{"formula": "W2MoReSe4S4", "case": "sheet", "xc": "PBEsol", "largest atomic spin magnetic moment [μ_B]": 0.327}
{"formula": "Ti8Mn4Be3Os", "sg": "Pm-3m, cubic", "xc": "PBE", "density ρ [g/cm³]": 6.369, "average nearest-neighbor distance [Å]": 2.583, "cell length a [Å]": 5.979, "average distance from Os to its 8 nearest neighbors [Å]": 2.601, "average distance from Be to its 8 nearest neighbors [Å]": 2.585}
{"formula": "FeCoO4", "sg": "P2/m", "case": "sheet, 1 layer", "xc": "HSE06", "net magnetization [μ_B/atom]": 0.50}
{"formula": "MoIr3", "sg": "Pm-3m, cubic", "case": "(111) facet, 8.9-Å-thick slab", "xc": "PBEsol", "E_vac − E_F [eV]": 5.39}
{"formula": "wurtzite AlN", "case": "(11-20) facet, 9.4-Å-thick slab", "xc": "LDA", "E_vac − E_CBM [eV]": 3.19, "measured": "AlN (P63mc): electron affinity = 1.9 eV"}
{"formula": "Ag2O", "case": "(111) film, ~8 Å thick", "xc": "SCAN", "ionization potential [eV]": 5.16}
{"formula": "LiSr3CaGaAs4", "sg": "Cm", "xc": "PBE", "density ρ [g/cm³]": 4.144, "average nearest-neighbor distance [Å]": 2.740, "cell length a [Å]": 16.62, "length of lattice vector b [Å]": 4.361, "cell parameter along the c axis [Å]": 7.510, "lattice parameter β (conventional cell) [deg]": 90.19}
{"formula": "ordered Mg0.5Zn0.5O", "sg": "P3m1, trigonal", "case": "(11-20) facet, 8.2-Å-thick slab", "xc": "PBE", "surface energy per unit area [J/m²]": 1.11}
{"formula": "ZrSi7C8", "sg": "P3m1, trigonal", "xc": "PBE", "theoretical energy band gap [eV]": 1.76}
{"formula": "InGa3Al2P6", "sg": "R3, rhombohedral", "case": "neutral Ga on the P site (site 3 of 4), 24-atom host supercell", "xc": "r2SCAN+rVV10", "remark": "doubtful", "cell spin magnetic moment [μ_B]": 0.218, "largest atomic spin magnetic moment [μ_B]": 0.035}
{"formula": "HfTa4C5", "sg": "Immm", "case": "neutral C interstitial, 30-atom cell", "xc": "r2SCAN", "near-Fermi-level density of states (DOS, window half-width ≈ 0.4 eV) [states/eV per atom]": 0.263}
{"formula": "InAl2BSb4", "sg": "R3m, rhombohedral", "case": "(11-20) facet, 10.5-Å-thick slab", "xc": "r2SCAN", "remark": "doubtful: it includes the strain energy of another functional's geometry", "surface energy per unit area [J/m²]": 0.38}